[DFT-PBE] Cs3V2CrF12 (space group Amm2): average DOS within approximately ±0.4 eV of the Fermi level = 0.353 states/eV per atom, spin polarisation of the electronic states near the Fermi level = 100 %, max. atomic spin moment m_s = 2.809 μ_B
[DFT-PBEsol] Li3Na3Cl4I2 (space group P2/m), neutral Cl vacancy (V_{Cl}) (site 2 of 2), 24-atom host supercell: total magnetization of the cell = 0.998 μ_B, max. atomic spin moment m_s = 0.027 μ_B
[MACE-MPA-0 (machine-learned potential)] NbTaO3Se (space group P31m) (remark: doubtful: it includes the strain energy of another functional's geometry): E_f = -1.9 eV per atom
[r2SCAN+D3(BJ)-ATM] Sn2AuIrZr2 (space group R3m): E_f = -0.9 eV per atom
[MACE-MPA-0+D3(BJ) (machine-learned potential)] Te5Se (space group C2) (remark: doubtful): bulk modulus B = 47 GPa
[PET-OMAD-S (machine-learned potential)] D0c AlPt3(101) surface, film thickness 6.7 Å: surface formation energy = 1.7 J m-2
[SCAN] Ti2CS (space group P63/mmc), neutral C self-interstitial (C_{i}), 32-atom cell, μ_i = μ_i(pure element) (remark: doubtful: it includes the strain energy of another functional's geometry): formation energy = 3.5 eV
[DFT-r2SCAN] SrTlI3 (space group Cmcm): conduction-band effective mass = 0.52 mₑ
[DFT-PBEsol] Cu, (110)-oriented film, thickness of about 10 Å, with substitution of the outermost Cu by Fe: ⟨d_NN⟩ = 2.488 Å, thickness between the outermost atoms = 8.762 Å, substituent–host nearest-neighbor distance in the film = 2.473 Å
[B3LYP] Suzuki phase MgLi6F8, neutral F vacancy (V_{F}) (5-fold site), 30-atom host supercell: computed max. energy gap near E_F = 6.579 eV, computed energy separation between the highest filled and lowest empty states = 2.277 eV, total magnetization of the cell = 1 μ_B, max. atomic spin moment m_s = 0.071 μ_B
[DFT-PBEsol] ordered Hf0.5Zr0.5N (space group P-3m1), neutral N self-interstitial (N_{i}), 32-atom host supercell: max. displacement of host atoms = 0.656 Å
[DFT-PBEsol] Ti2BiNaO6 (space group R3), Nb atom occupying a Ti lattice site (Nb_{Ti}) (6-fold site), 25% Nb-doped (remark: doubtful): total magnetization of the cell = 0.261 μ_B, max. atomic spin moment m_s = 0.059 μ_B